{"compound": "perovskite CaTiO3 with 1 La for Ca and 1 Na for Ca in 8 formula units", "system": "lowest arrangement found, stress-free, space group Pm, pseudocubic axes a ≤ b ≤ c", "method": "DFT-PBEsol", "remark": "not checked against measurements; the perovskite cell's tilts and polarity may come from its cation order; includes local shifts around the defects", "average polar displacement of Ti along a [Å]": 0.000, "average b-axis polar displacement of titanium atoms [Å]": 0.001, "mean Ti polar displacement ⟨u_c⟩ [Å]": 0.085}
{"compound": "anatase cell of 8 TiO2 units with 2 La and 1 W occupying Ti positions", "system": "most stable configuration found, fully relaxed cell, P1 symmetry, ideal anatase axes with a ≤ b", "method": "r²SCAN+rVV10", "remark": "not checked against measurements; the anatase cell is probably only metastable; the anatase cell is partly reconstructed; another form of the cell is lower in this method; includes local shifts around the defects", "average polar displacement of Ti along a [Å]": 0.002, "average b-axis polar displacement of titanium atoms [Å]": 0.005, "mean Ti polar displacement ⟨u_c⟩ [Å]": 0.002, "P_ionic from formal oxidation states [μC/cm2]": 3.1}
{"compound": "perovskite-type SrTiO3/SrHfO3 superlattice with (110) interfaces", "system": "2/2 cation-layer sequence, fully relaxed, Pc symmetry, pseudocubic axes ordered a ≤ b", "method": "DFT (LDA)", "remark": "not checked against measurements; omits the quantum motion that keeps real SrTiO3 non-polar", "average polar displacement of Ti along a [Å]": 0.007, "average b-axis polar displacement of titanium atoms [Å]": 0.007, "mean Ti polar displacement ⟨u_c⟩ [Å]": 0.130}
{"compound": "(Ga, Ta) co-doped CaTiO3 perovskite (1 Ga and 1 Ta on Ti sites per 8 f.u.)", "system": "lowest-energy configuration found, zero stress, space group P1, pseudocubic axes with a ≤ b ≤ c", "method": "DFT-PBEsol", "remark": "not checked against measurements; includes local shifts around the defects", "average polar displacement of Ti along a [Å]": 0.015, "average b-axis polar displacement of titanium atoms [Å]": 0.016, "mean Ti polar displacement ⟨u_c⟩ [Å]": 0.025}